Computed values

According to r²SCAN + T-matrix and Boltzmann transport, the O vacancy in α-gallium oxide in R-3c, no. 167 (BTE-RTA, T = 300 K, q = +2, n_def = 1e20 cm⁻³, carrier-phonon scattering not included) (remark: this method missed its lab check on dopants that give free carriers; the defect's scattering is probably a little low; the change in the bonds probably reaches beyond the atoms calculated; a lower structure may have been missed; this charge state may not be the stable one) has a phonon frequency at 50% cumulative lattice thermal conductivity of 2.5 THz and a mean free path below which phonons carry 50% of the heat of 59 nm.